Calculated properties

## rock-salt YN (space group Fm-3m), Pt substituting for Y, 1 in 16
DFT (r2SCAN) results
substitution energy: 6.55 eV

## SrCaCu2As2 (space group P-3m1), Te substituting for As, 1 in 8
mBEEF results
remark: doubtful: it includes the strain energy of another functional's geometry
substitution energy: 0.59 eV

## MnSe (space group Pmm2), Ag substituting for Mn (7-fold site), 1 in 12
DFT (PBEsol) results
substitution energy: 0.51 eV

## Ti2AlN (space group P63/mmc), F substituting for N, 1 in 8
BEEF-vdW results
remark: doubtful: it includes the strain energy of another functional's geometry
substitution energy: 0.82 eV

## C1 Mg1 N2 (space group Pnma), O substituting for N (site 2 of 2), 1 in every 16 substituted
DFT (PBEsol) results
substitution energy: -0.31 eV

## Au5 Sn1 (space group R32), Zr substituting for Sn, 1 in every 4 substituted
DFT (PBEsol) results
substitution energy: -1.55 eV

## Pb8S3Se4Te (space group P4/mmm), Br substituting for Se (site 2 of 2), 1 in 8
PET-OMat-S (machine-learned potential) results
substitution energy: 0.01 eV

## AuAg12Sn3 (space group Amm2), Ga substituting for Sn (site 1 of 2), 1 in 6
DFT (r2SCAN) results
substitution energy: 0.00 eV

## Cs3RbS2 (space group P-4m2), Se substituting for S, 1 in 16
vdW-DF results
remark: doubtful: it includes the strain energy of another functional's geometry
substitution energy: 0.02 eV

## Ag1 Bi1 La2 (space group P4/mmm), Cd substituting for Ag, 1 in every 8 substituted
DFT (r2SCAN) results
substitution energy: -0.21 eV

## ordered MoVSe₃.₅Te₀.₅ (space group Cm), Cr substituting for vanadium (next to 4 Se and 2 Te), 1 in every 4 substituted
r²SCAN+rVV10 results
remark: doubtful: it includes the strain energy of another functional's geometry
substitution energy: 0.98 eV

## orthorhombic perovskite SrSnO₃ (space group Pnma), Lu substituting for Sr, 1 in every 8 substituted
MACE-MPA-0 (machine-learned potential) results
substitution energy: -1.35 eV

## L21 MnCo₂Sn, Ta substituting for Sn, 1 in every 8 substituted
SevenNet-0 (machine-learned potential) results
substitution energy: -0.94 eV

## As1 Ga4 N3 (space group Cm), Mg substituting for Ga (next to 3 N), 1 in every 16 substituted
hybrid DFT (HSE06) results
remark: doubtful: it includes the strain energy of another functional's geometry
substitution energy: -0.44 eV

## Bi1 Pd4 Pt1 (space group C2/m), Sn substituting for Bi, 1 in every 6 substituted
DFT (r2SCAN) results
substitution energy: -1.04 eV

## ordered Ta₅Ge₂.₅Si₀.₅ (space group F222), W substituting for Ta (4-fold site), 1 in every 20 substituted
r²SCAN+D3(BJ) results
substitution energy: 0.98 eV

## ordered Ta₀.₅Nb₀.₅Sn₂ (space group I4/mcm), As substituting for Sn, 1 in every 16 substituted
r²SCAN-L results
remark: doubtful: it includes the strain energy of another functional's geometry
substitution energy: -0.34 eV

## Sc2S3 (space group Fddd), Au substituting for Sc (site 1 of 2), 1 in 16
OFR2 results
remark: doubtful: it includes the strain energy of another functional's geometry
substitution energy: 6.28 eV

## Ga1 In5 P3 Sb3 (space group P3m1), Se substituting for Sb (site 1 of 3), 1 in every 9 substituted
DFT (r2SCAN) results
remark: doubtful
substitution energy: -0.63 eV

## stannite Cu₂CdSnS₄, Fe substituting for Cu, 1 in every 8 substituted
hybrid DFT (HSE06) results
remark: doubtful: it includes the strain energy of another functional's geometry
substitution energy: 0.36 eV

## TiPd12Sn3 (space group P4/mmm), Sb substituting for Sn (site 2 of 2), 1 in 6
DFT (PBEsol) results
substitution energy: 0.53 eV

## As1 N2 P1 V4 (space group P-6m2), Cl substituting for N, 1 in every 8 substituted
DFT (PBEsol) results
substitution energy: 3.26 eV

## Ba3 Ni1 O4 (space group R-3c), Cr substituting for Ni, 1 in every 4 substituted
DFT (r2SCAN) results
remark: doubtful: two programs disagree under PBEsol
substitution energy: -1.30 eV

## Al6 Co5 (space group C2/m), Pt substituting for Co (14-fold site), 1 in every 15 substituted
SOGGA results
substitution energy: -0.66 eV